Simulation summary

Calculations on Mn2AuN (manganese gold nitride) (P21/m, #11) with DFT (r2SCAN) yield a bulk modulus of 128 GPa.

With DFT (r2SCAN), we obtain for La2Mg3Pd2Al (Cm) a bulk modulus of 62 GPa.

Calculations on Ti3GaC (titanium gallium carbide) (Cmcm, #63) with DFT (r2SCAN) yield a bulk modulus of 157 GPa.

With DFT (r2SCAN), we obtain for silver hexafluorogermanate (P21/c, #14) a bulk modulus of 10 GPa.

With DFT (r2SCAN), we obtain for La3Mg7Ge4 (C2/m) a bulk modulus of 57 GPa.

Calculations on intermetallic Y6Zn5Sn (Immm, #71) with DFT (r2SCAN) yield a bulk modulus of 66 GPa.

With r2SCAN+rVV10, we obtain for ZrGeTe3Se (Cmc21, #36) a bulk modulus of 27 GPa.

With r2SCAN+rVV10, we obtain for BaSbS2F (P-1) a bulk modulus of 29 GPa.

Calculations on intermetallic Ho3Pd2Ga9 (Immm, #71) with DFT (r2SCAN) yield a bulk modulus of 100 GPa.

With DFT (r2SCAN), we obtain for intermetallic SrMg3Cu8 (R3m, #160) a bulk modulus of 84 GPa.

Calculations on Fe2P-type barium chloride with r2SCAN+rVV10 yield a bulk modulus of 40 GPa. In the lab, BaCl2 (Pnma) shows a bulk modulus of 47.2 GPa.

With r2SCAN+rVV10, we obtain for Rb2Sc2PaS6 (rubidium scandium protactinium sulfide) (C2/m, #12) a bulk modulus of 41 GPa.

Calculations on tantalum dioxyfluoride (Imma, #74) with DFT (r2SCAN) yield a bulk modulus of 187 GPa. In the lab, TaO2F (Pm-3m) shows a bulk modulus of 36 GPa.

Calculations on ZrTiBi4 (I422) with r2SCAN+rVV10 yield a bulk modulus of 82 GPa.

With DFT (r2SCAN), we obtain for double perovskite Sr2ScTaO6 (P21/c, #14) a bulk modulus of 165 GPa.

With DFT (r2SCAN), we obtain for intermetallic NiGa4 (Im-3m, #229) a bulk modulus of 91 GPa.